Calculated properties

According to r²SCAN, the (110) surface of Y2Co3Al9 [Cmcm] (no spin) has a surface energy per unit area of 1.68 J/m². At the r²SCAN level, LaPdCuGa₂ [P4/nmm] shows a calculated VBM–CBM gap of 0.00 eV. According to r²SCAN, CaCu3Rh4O12 [Im-3] has a magnetic moment of 0.05 μ_B/atom. At the HSE06 fit to orders, Monte Carlo level, NiC₂O₄ [P2₁/c] (transition: Néel) shows an antiferromagnetic ordering temperature T_N by HSE06 total-energy mapping of 43 K.